With r²SCAN+rVV10//rev-vdW-DF2, we obtain for the reaction ring-C6* → chain-C6* on Co/Si-terminated CoSi(100) (chain-C6: a chain of bare carbon atoms, ring-C6: a ring of bare carbon atoms) (remark: the same calculation in rev-vdW-DF2 missed its lab check; the surface itself rearranges; the barrier may be too low, as DFT didn't follow the whole path; the slab's lower magnetic state isn't used) a reaction barrier measured from the adsorbed reactant of 0.58 eV. With r²SCAN+rVV10//rev-vdW-DF2, we obtain for CH₂N(a) → HCN(a) + H(a) on HfN(100)-Hf/N (remark: the same calculation in rev-vdW-DF2 missed its lab check; the program warned about an electronic state) a reaction barrier measured from the adsorbed reactant of 0.38 eV. With rev-vdW-DF2, we obtain for the dissociation of MoO(HCl)(NH)Cl₂* into MoO(NH)Cl₂* and HCl* on Mo/N-terminated β-Mo₂N(001) (remark: this method missed its lab check; only an estimate, as no saddle converged) a reaction barrier measured from the adsorbed reactant of 0.21 eV. Calculations on SiI₂ loss from the ring (cyclo[CH(SiI₂)CHCHCHCH]* → (Cp)* + SiI₂*) on the Si-terminated (011) face of IrSi with axes b < a < c with rev-vdW-DF2 (remark: this method missed its lab check) yield a reaction barrier measured from the adsorbed reactant of 0.66 eV. With rev-vdW-DF2, we obtain for N₂(ads) → 2 N(ads) on Mo(110) with 16.9 preadsorbed Si atoms per nm² (periodic surface cell of 1.12 square nanometres) (remark: this method missed its lab check on clean surfaces' barriers; the barrier may be too high, as the path starts above the reactants' lowest state; a lower path, on which other bonds change too, may exist) a reaction barrier measured from the adsorbed reactant of 1.44 eV, an activation energy of the reverse reaction from the separately adsorbed products of 2.97 eV and a transition-state energy relative to the gas-phase reactant of 1.31 eV. With r²SCAN+rVV10//rev-vdW-DF2, we obtain for the reaction CCCC* → CCC* + C* on Si-terminated tetragonal WSi2(112) (remark: the same calculation in rev-vdW-DF2 missed its lab check; the surface itself rearranges; the barrier may be too low, as DFT didn't follow the whole path; the barrier may be far too high, as the path may not begin at the reactant's lowest pose) a reaction barrier measured from the adsorbed reactant of 1.53 eV. Calculations on the reaction CH3* → CH2* + H* on Al-terminated RuAl(100) precovered with 7.4 CH3 per nm² (periodic surface cell of 1.07 square nanometres) with optB88-vdW//rev-vdW-DF2 (remark: the same calculation in rev-vdW-DF2 missed its lab check on clean surfaces' barriers; the layer rearranges into a higher form than its reference, and a lower one may exist) yield a reaction barrier measured from the adsorbed reactant of 1.61 eV. Calculations on CH₃C(N)N(a) → CH₃CN(a) + N(a) on CoAl(110)-Al/Co with r²SCAN+rVV10//rev-vdW-DF2 (remark: the same calculation in rev-vdW-DF2 missed its lab check; the slab's lower magnetic state isn't used) yield a reaction barrier measured from the adsorbed reactant of 1.21 eV. Calculations on the reaction Al(CH3)3Cl* → Al(CH3)2Cl* + CH3* on Rh(111) with rev-vdW-DF2 (remark: this method missed its lab check; a pose with a barely broken bond is lower; an earlier saddle may be higher) yield a reaction barrier measured from the adsorbed reactant of 0.08 eV. Calculations on the H-elimination step cyclo[C(CHC)CHCHCHCHCH]* → cyclo[C(CC)CHCHCHCHCH]* + H* on an Ru(10-15) slab with r²SCAN+rVV10//rev-vdW-DF2 (remark: the same calculation in rev-vdW-DF2 missed its lab check) yield a reaction barrier measured from the adsorbed reactant of 0.74 eV. Calculations on the reaction OCCHCO* → CHCO* + CO* on Co(0001) with RPBE//rev-vdW-DF2 yield a reaction barrier measured from the adsorbed reactant of 0.27 eV. Calculations on the surface reaction HfCl₃(a) → HfCl₂(a) + Cl(a) on the Si termination of HfSi(210) (unit cell axes b < c < a) with optB88-vdW//rev-vdW-DF2 (remark: the same calculation in rev-vdW-DF2 missed its lab check) yield a reaction barrier measured from the adsorbed reactant of 0.85 eV. With r²SCAN+rVV10//rev-vdW-DF2, we obtain for the reaction Ti(CH3CH(CH3)OH)(CH3CH(CH3)O)(NH)* → Ti(CH3CH(CH3)O)(NH)* + CH3CH(CH3)OH* on N/Ti-terminated TiN(100) (remark: the same calculation in rev-vdW-DF2 missed its lab check) a reaction barrier measured from the adsorbed reactant of 0.27 eV. With optB88-vdW//rev-vdW-DF2, we obtain for surface decomposition of NH₃* to NH₂* + H* on the Al termination of Al₃Ti(110) (remark: the same calculation in rev-vdW-DF2 missed its lab check) a reaction barrier measured from the adsorbed reactant of 1.16 eV and a transition-state energy relative to the gas-phase reactant of 0.34 eV. Calculations on surface decomposition of C₂H₅* to C₂H₄* + H* on the Si termination of TaSi₂(10-12) with optB88-vdW//rev-vdW-DF2 (remark: the same calculation in rev-vdW-DF2 missed its lab check) yield a reaction barrier measured from the adsorbed reactant of 1.19 eV. With RPBE//rev-vdW-DF2, we obtain for the surface reaction SiHBr(a) → SiBr(a) + H(a) on the Si termination of TiSi(210) (unit cell axes b < c < a) a reaction barrier measured from the adsorbed reactant of 0.45 eV. Calculations on the reaction H2* → 2 H* on Al/Sc-terminated Al3Sc(111) with rev-vdW-DF2 (remark: this method missed its lab check; DFT didn't follow the whole path) yield a reaction barrier measured from the adsorbed reactant of 0.46 eV and a transition-state energy relative to the gas-phase reactant of 0.19 eV. Calculations on IrCl(CO)(a) → Ir(CO)(a) + Cl(a) on IrAl(110)-Al/Ir with RPBE//rev-vdW-DF2 yield a reaction barrier measured from the adsorbed reactant of 0.54 eV. With optB88-vdW//rev-vdW-DF2, we obtain for the reaction CH3C(CH3)NC* → CH3C(CH2)NC* + H* on Ni/Si-terminated NiSi(111) (remark: the same calculation in rev-vdW-DF2 missed its lab check) a reaction barrier measured from the adsorbed reactant of 1.46 eV. Calculations on surface decomposition of SiBr₂N(CH₃)₂* to SiBrN(CH₃)₂* + Br* on the Si termination of NbSi₂(10-12) with r²SCAN+rVV10//rev-vdW-DF2 (remark: the same calculation in rev-vdW-DF2 missed its lab check) yield a reaction barrier measured from the adsorbed reactant of 0.36 eV. Calculations on scission of surface-bound Ir(CO)₃ into surface-bound Ir(CO)₂ and CO on Ir(211) with optB88-vdW//rev-vdW-DF2 (remark: the same calculation in rev-vdW-DF2 missed its lab check) yield a reaction barrier measured from the adsorbed reactant of 0.07 eV. With r²SCAN+rVV10//rev-vdW-DF2, we obtain for the reaction Ru(CH3C(O)CC(CH3)O)* → Ru* + CH3C(O)CC(CH3)O* on Ru/Si-terminated CsCl-type RuSi(110) (remark: the same calculation in rev-vdW-DF2 missed its lab check; the saddle has no imaginary mode on a rigid slab) a reaction barrier measured from the adsorbed reactant of 0.70 eV. With optB88-vdW//rev-vdW-DF2, we obtain for CH₃CH₂CH(ads) → CH₃CH₂C(ads) + H(ads) on Si-terminated tetragonal MoSi₂(112) (remark: the same calculation in rev-vdW-DF2 missed its lab check) a reaction barrier measured from the adsorbed reactant of 0.76 eV. With RPBE//rev-vdW-DF2, we obtain for the loss of Cl from Al(CH₃CH(CH₂)CH₃)Cl* to form Al(CH₃CH(CH₂)CH₃)* and Cl* on the mixed Al/Rh termination of RhAl(110) a reaction barrier measured from the adsorbed reactant of 0.13 eV.